Simulation summary

Al8CuPt2Co (Cmmm) was studied in PET-OMat-S (machine-learned potential), where its frequency of the highest optical mode at Γ in the computed cell equals 379.5 cm⁻¹.
quartz-type GaAsO4 was studied in MACE-MPA-0 (machine-learned potential), where its frequency of the highest optical mode at Γ in the computed cell equals 904.2 cm⁻¹.
Within PBE, ordered Mg0.5Zn0.5O (P-4m2) is found to have a frequency of the highest optical mode at Γ in the computed cell of 517.5 cm⁻¹ and a ZnO–MgO mixing energy (F-43m endmembers as reference) of -13.71 meV per atom.
Within PET-OMat-S (machine-learned potential), LiSbSeS (Pm) is found to have a frequency of the highest optical mode at Γ in the computed cell of 343.5 cm⁻¹.
Within PET-MAD-S 1.6 (machine-learned potential), ordered NaZn0.5Hg0.5H3 (Fm-3m) is found to have a frequency of the highest optical mode at Γ in the computed cell of 1453 cm⁻¹.
YIn3N4 (Pm-3m) was studied in r2SCAN, where its frequency of the highest optical mode at Γ in the computed cell equals 497.9 cm⁻¹ and its YN–InN mixing energy (Fm-3m endmembers as reference) equals 31.95 meV per atom.
ordered Ba2GeSe2Te0.5S1.5 (Pm) was studied in MACE-MPA-0 (machine-learned potential), where its frequency of the highest optical mode at Γ in the computed cell equals 355.3 cm⁻¹.
ordered InAs0.5P0.5 (P-4m2) was studied in GFN1-xTB (tight binding), where its frequency of the highest optical mode at Γ in the computed cell equals 326.4 cm⁻¹ and its InAs–InP mixing energy (F-43m endmembers as reference) equals -25.58 meV per atom.
BaSrCl4 (P4/mmm) was studied in PBEsol, where its frequency of the highest optical mode at Γ in the computed cell equals 202.7 cm⁻¹ and its SrCl2–BaCl2 mixing energy (Fm-3m endmembers as reference) equals 6.791 meV per atom.
Within PBEsol, paraelectric TaLiO3 is found to have a frequency of the highest optical mode at Γ in the computed cell of 907.6 cm⁻¹.
Sc6B2TlSn (Fm-3m) was studied in PBEsol (remark: doubtful: differences from other cells or methods may come from unequal k-meshes, smearings or other settings), where its frequency of the highest optical mode at Γ in the computed cell equals 550.9 cm⁻¹.
TiHfMgSrO6 (Pmmm) was studied in PBEsol, where its frequency of the highest optical mode at Γ in the computed cell equals 867.7 cm⁻¹.